| crystal | symmetry | case | theory | remark | result |
|---|---|---|---|---|---|
| LaTaP2 | R-3m | - | AM05 | - | mean atomic volume 19.9 Å3/atom |
| ZrMn6GaSn5 | P-6m2 | - | HSE06 | - | mean atomic volume 19.5 Å3/atom |
| TiW2S2Se4 | P3m1 | - | rev-vdW-DF2 | - | mean atomic volume 20.5 Å3/atom |
| 2H-niobium disulfide | - | -2% uniaxial strain along [11-20] | optB88-vdW | - | DOS near EF (about ±0.2 eV) 0.912 states/eV per atom; E(ε) − E(0) 3.659 meV atom⁻¹; uniaxial stress (tension positive) -3.205 GPa |
| In2AlP2As | Cm | - | PET-MAD-S 1.6 (machine-learned potential) | - | incompressibility 66 GPa |
| PdAgSn4 | P4/mmm | - | PET-OMAD-S (machine-learned potential) | - | mean atomic volume 23.5 Å3/atom |
| Ni2AgAuSe8 | C2/m | - | PET-OMat-S (machine-learned potential) | - | lowest ω_opt(Γ) (< 0 if imaginary) 56.08 cm⁻¹ |
| HfNiGe2 | Pmn21 | - | SCAN | - | DOS near EF (about ±0.2 eV) 0.393 states/eV per atom |
| KAgO2 | C2/c | - | PBEsol | - | mean atomic volume 19.5 Å3/atom |
| Mn5Fe2Pt7 | P4/mmm | - | r2SCAN | not the ground state | heat of formation -0.53 eV/atom |
| Cu2ZnCdGa2S6 | P1 | +2.4% biaxial strain in the (001) plane, other dimensions held | LDA | - | electron effective mass 0.10 m_e |
| Ti2Nb3Ru5 | P4/mmm | - | PET-OMat-S (machine-learned potential) | - | heat of formation -0.40 eV/atom |
| NbMo3S8 | Imm2 | - | optB88-vdW | - | DOS near EF (about ±0.4 eV) 0.293 states/eV per atom |
| Nb4GaC2P | P-6m2 | - | PBEsol | - | lowest ω_opt(Γ) (< 0 if imaginary) 106.7 cm⁻¹; optical reflectivity at a wavelength of 589 nm 50.76 %; refractive index at 589 nm 3.893; k at 589 nm 2.772; refractive index at 193 nm 2.189; k at 193 nm 2.564 |
| BaSrCrSnO6 | F-43m | -3% biaxial strain in the (001) plane | HSE06 | - | maximum atom-resolved spin moment 1.943 Bohr magnetons |
| Ta3TiMn8Al4 | Pm-3m | - | rMS-RPBEl | doubtful | net magnetization 0.56 Bohr magnetons per atom |
| lanthanum lutetium oxide | P3m1 | -0.8% biaxial strain in the (11-20) plane | PBEsol | - | directionally averaged hole effective mass (harmonic mean) 1.148 m_e; E(ε) − E(0) 0.999 meV atom⁻¹; average of the two in-plane principal stresses (tension taken as positive) -1.237 GPa |
| WPdSi | Pnma | - | r2SCAN | doubtful: it relaxed to a cell whose proportions differ from the given one's by over 8% | mean atomic volume 14.5 Å3/atom |
| Ag2CuF4 | Cmce | - | HSE06 | - | computed VBM–CBM gap 2.61 eV |
| Cr4IrCoSi2 | P-4m2 | - | LDA | doubtful | net magnetization 0.26 Bohr magnetons per atom |
| K4CuBr5 | R3m | - | r2SCAN | - | directionally averaged hole effective mass (harmonic mean) 3.400 m_e |
| krypton | Fm-3m | at 6 GPa | rVV10 | doubtful | directionally averaged hole effective mass (harmonic mean) 0.966 m_e |
| NaLiCrO4 | I-4 | - | HLE17 | - | electron effective mass 7.06 m_e |
| MgZn2Te3 | Cm | - | r2SCAN | - | computed VBM–CBM gap 1.86 eV |